Computed values

We ran r²SCAN on PtSi2 (#225) and found that its energy relative to the most stable decomposition products is 31 meV/atom and its density of states at the Fermi level is 0.25 per eV per atom.
We ran r²SCAN on CsRhS2 (R-3m) (remark: without LO-TO splitting) and found that its maximum zone-center phonon frequency (no LO-TO splitting) is 320 cm⁻¹.